Computed values

| formula | system | method | remark | result |
|---|---|---|---|---|
| OH-terminated amorphous SiO₂ (4.1 OH nm⁻²) | reaction Mo(CO)6 → Mo(CO)5* + CO at a full inhibitor layer of 2,2,6,6-tetramethyl-3,5-heptanedione (enol) (bound by Hthd + OH* → C11H19O2* + H2O; 1.4 per nm²), less one molecule per cell,, at a gas pressure of 10 Pa, in a 1.45 nm² simulation cell | transition-state theory on optB88-vdW//r2SCAN+rVV10 | not checked against measurements; from a constrained structure, not a true saddle; one patch of a glass that a learned potential made; the slab has a lower form; with estimated vibrations | log10(net TOF / s⁻¹) at 150 °C, without competing reactions -6.0; log10(net TOF / s⁻¹) at 250 °C, without competing reactions -4.9; log10(net TOF / s⁻¹) at 350 °C, without competing reactions -4.2 |
| bare Ru(0001) surface | reaction Hf(NMe2)4 → C8H23HfN4* + H* (by C-H scission; Hf(NMe2)4 = tetrakis(dimethylamido)hafnium) at a full inhibitor layer of isopropanol (bound by iPrOH → C3H7O* + ½ H2; 3.8 per nm²), at a gas pressure of 10 Pa, in a 1.57 nm² simulation cell | transition-state theory on optB88-vdW//r2SCAN+rVV10 | not checked against measurements; an unconfirmed saddle; assumes that the H is carried off; the inhibitors move aside, over an unknown barrier; with estimated vibrations | log10(net TOF / s⁻¹) at 150 °C, without competing reactions -11.4; log10(net TOF / s⁻¹) at 250 °C, without competing reactions -10.5; log10(net TOF / s⁻¹) at 350 °C, without competing reactions -9.9 |
| amorphous Si₃N₄, surface groups: 4.3 NH₂/nm² + 4.3 NH/nm² | reaction Co(CO)3(NO) → Co(CO)2(NO)* + CO, at a gas pressure of 10 Pa, in a 1.16 nm² simulation cell | transition-state theory on HSE06-D3(BJ)//r2SCAN+rVV10 | r2SCAN+rVV10 missed its lab check on sticking probabilities; its edge-sharing tetrahedra may be unusually reactive; its electronic state is in doubt; one patch of a glass that a learned potential made; the adsorbed and transition states count from slightly different forms of the surface; the slab has a lower form | log10(net TOF / s⁻¹) at 150 °C, without competing reactions -5.4; log10(net TOF / s⁻¹) at 250 °C, without competing reactions -4.4; log10(net TOF / s⁻¹) at 350 °C, without competing reactions -3.6; log10(net TOF / s⁻¹) at 450 °C, without competing reactions -3.1 |